{"formula": "rhombohedral SrHfP2", "sg": "R3m, no. 160", "case": "(11-20) slab, film 5.7 angstroms in thickness", "xc": "HISS", "remark": "doubtful: it includes the strain energy of another functional's geometry", "specific surface energy [J m⁻²]": 1.22}
{"formula": "Sr2CdO3", "sg": "P-3m1", "case": "(10-10) surface, 12.3 Å film", "xc": "HSE06 hybrid DFT", "specific surface energy [J m⁻²]": 1.25}
{"formula": "orthorhombic Co6GaAl5", "sg": "Cmmm, no. 65", "case": "(010) slab, film 18.0 angstroms in thickness", "xc": "DFT (PBEsol)", "specific surface energy [J m⁻²]": 2.36}
{"formula": "tetragonal Mn3Fe4", "sg": "I4/mmm, no. 139", "case": "(101) slab, film 8.2 angstroms in thickness", "xc": "PET-OMat-S (machine-learned potential)", "specific surface energy [J m⁻²]": 2.56}
{"formula": "TiPt2Zn2", "sg": "C2/m", "case": "(110) surface, 9.8 Å film", "xc": "vdW-DF-C09", "remark": "doubtful: it includes the strain energy of another functional's geometry", "specific surface energy [J m⁻²]": 2.69}
{"formula": "orthorhombic Zr2CrN3", "sg": "Immm, no. 71", "case": "(001) slab, film 9.3 angstroms in thickness", "xc": "optPBE-vdW", "remark": "doubtful: it includes the strain energy of another functional's geometry", "specific surface energy [J m⁻²]": 2.67}
{"formula": "MgCdSSe", "sg": "Pmn21", "case": "(100) surface, 10.4 Å film", "xc": "r2SCAN+rVV10", "remark": "doubtful: it includes the strain energy of another functional's geometry", "specific surface energy [J m⁻²]": 0.55}
{"formula": "orthorhombic Au8CuIn2", "sg": "Immm, no. 71", "case": "(001) slab, film 11.8 angstroms in thickness", "xc": "HISS", "remark": "doubtful: it includes the strain energy of another functional's geometry", "specific surface energy [J m⁻²]": 0.87}
{"formula": "MgCoO3", "sg": "R-3", "case": "(0001) surface, 18.0 Å film", "xc": "r2SCAN meta-GGA", "specific surface energy [J m⁻²]": 1.07}
{"formula": "rhombohedral InAl2B2As5", "sg": "R3m, no. 160", "case": "(11-20) slab, film 3.8 angstroms in thickness", "xc": "r2SCAN meta-GGA", "specific surface energy [J m⁻²]": 0.38}
{"formula": "monoclinic LiAuS2", "sg": "C2/m, no. 12", "case": "(100) slab, film 10.1 angstroms in thickness", "xc": "PET-OMat-S (machine-learned potential)", "specific surface energy [J m⁻²]": 0.15}
{"formula": "trigonal Pb3Se2Te", "sg": "P-3m1, no. 164", "case": "(11-20) slab, film 8.8 angstroms in thickness", "xc": "optB88-vdW", "remark": "doubtful: it includes the strain energy of another functional's geometry", "specific surface energy [J m⁻²]": 0.41}
{"formula": "orthorhombic AgCu2AuSn2", "sg": "Cmcm, no. 63", "case": "(010) slab, film 12.6 angstroms in thickness", "xc": "HISS", "remark": "doubtful: it includes the strain energy of another functional's geometry", "specific surface energy [J m⁻²]": 0.60}
{"formula": "tetragonal MnSi2", "sg": "I4/mmm, no. 139", "case": "(001) slab, film 11.0 angstroms in thickness", "xc": "DFT-LDA", "remark": "doubtful: it includes the strain energy of another functional's geometry", "specific surface energy [J m⁻²]": 2.30}
{"formula": "Mg3PtAu2", "sg": "P4/mmm", "case": "(110) surface, 11.2 Å film", "xc": "DFT (PBEsol)", "specific surface energy [J m⁻²]": 1.09}
{"formula": "SrIrCoSi2", "sg": "I-4m2", "case": "(100) surface, 8.0 Å film", "xc": "optB88-vdW", "remark": "doubtful: it includes the strain energy of another functional's geometry", "specific surface energy [J m⁻²]": 1.70}
{"formula": "hexagonal TiAuAl", "sg": "P63/mmc, no. 194", "case": "(11-20) slab, film 4.4 angstroms in thickness", "xc": "PET-OMAD-S (machine-learned potential)", "specific surface energy [J m⁻²]": 1.56}
{"formula": "rhombohedral ordered Hg0.5Zn0.5S", "sg": "R3m, no. 160", "case": "(11-20) slab, film 4.0 angstroms in thickness", "xc": "DFT (PBEsol)", "specific surface energy [J m⁻²]": 0.25}
{"formula": "tetragonal Ta3Si", "sg": "I-4, no. 82", "case": "(110) slab, film 14.4 angstroms in thickness", "xc": "DFT (PBEsol)", "specific surface energy [J m⁻²]": 2.63}
{"formula": "tetragonal IrRh2", "sg": "I41/amd, no. 141", "case": "(001) slab, film 5.7 angstroms in thickness", "xc": "DFT (PBEsol)", "specific surface energy [J m⁻²]": 3.13}
{"formula": "monoclinic V5Se2S2", "sg": "C2/m, no. 12", "case": "(001) slab, film 12.9 angstroms in thickness", "xc": "r2SCAN+D3(BJ)", "remark": "doubtful: it includes the strain energy of another functional's geometry", "specific surface energy [J m⁻²]": 1.06}
{"formula": "tetragonal Tl2SeI4", "sg": "I4/mmm, no. 139", "case": "(101) slab, film 11.7 angstroms in thickness", "xc": "HISS", "remark": "doubtful: it includes the strain energy of another functional's geometry", "specific surface energy [J m⁻²]": 0.05}
{"formula": "Li2NbVSe4", "sg": "P-6m2", "case": "(11-20) surface, 3.4 Å film", "xc": "r2SCAN meta-GGA", "remark": "doubtful: it includes the strain energy of another functional's geometry", "specific surface energy [J m⁻²]": 0.74}
{"formula": "orthorhombic Sr2HgAsSb", "sg": "Cmc21, no. 36", "case": "(100) slab, film 9.2 angstroms in thickness", "xc": "optB86b-vdW", "remark": "doubtful: it includes the strain energy of another functional's geometry", "specific surface energy [J m⁻²]": 0.77}